According to r2SCAN molecular dynamics, the recoil ejection of HF from the surface of initially bare Ge(100), with buckled dimers (p(2×2)), then modified (added HF: 6.3 per nm²) (kick along the outward normal to the group HF as a whole, which has no covalent bonds to the surface and whose F is outermost, 1.28 nm² cell at 0 K, one trajectory after a recoil of 1.415 eV) (remark: may be off, as the trajectory didn't conserve energy well) has a HF kinetic energy perpendicular to the surface at 136.3 fs of 0.38 eV, a HF kinetic energy perpendicular to the surface at 163.3 fs of 0.33 eV and a HF kinetic energy perpendicular to the surface at 191.8 fs of 0.29 eV.